We ran r²SCAN + T-matrix and Boltzmann transport on a Ca dopant on an In site in c-indium oxide (In position of site symmetry C2, defect charge -1, defect density 1E20/cm³, electron-phonon scattering not included) (remark: this method missed its lab check on dopants that give free carriers; the defect's scattering is probably a little low) and found that its average phonon-defect relaxation rate 1/τ at 0.5 THz, force-constant change only is 0.0044 ns⁻¹, its average phonon-defect relaxation rate 1/τ at 1 THz, force-constant change only is 0.074 ns⁻¹, its average phonon-defect relaxation rate 1/τ at 1.5 THz, force-constant change only is 0.45 ns⁻¹, its average phonon-defect relaxation rate 1/τ at 2 THz, force-constant change only is 2.0 ns⁻¹, its average phonon-defect relaxation rate 1/τ at 3 THz, force-constant change only is 11 ns⁻¹ and its average phonon-defect relaxation rate 1/τ at 4 THz, force-constant change only is 15 ns⁻¹.
We ran r²SCAN+rVV10 on Hf0.5Zr0.5O2 (polar orthorhombic Pca2₁) doped with Ba on 9.38% of the cation sublattice and charge-balanced by vacancies on 4.69% of O sites (unstressed, disorder represented by a single Zr15Hf14Ba3O61 quasirandom cell) (remark: a more distorted form of the stress-free polar phase is lower) and found that its effective number of nearest neighbors of Ba is 7.1, its mean interatomic distance from Ba to its bonded neighbors is 2.605 angstrom, its effective number of nearest neighbors of Hf is 6.4, its mean interatomic distance from Hf to its bonded neighbors is 2.122 angstrom, its effective number of nearest neighbors of Zr is 6.3 and its mean interatomic distance from Zr to its bonded neighbors is 2.137 angstrom.